Simulation summary

* Al5As3PSb (Imm2), in the unit cell of Ga5PAs3Sb: MS-PBEl calculated minimum direct band gap 1.442 eV
* C13H10N4O5 (C2): RS-DDH calculated minimum direct band gap 4.183 eV
* Ag3P11 (Cm): MN15-L calculated minimum direct band gap 1.485 eV
* Al2BaHf2O8 (P-3), in the unit cell of BaAl2Ti2O8: DFT-r2SCAN calculated minimum direct band gap 4.990 eV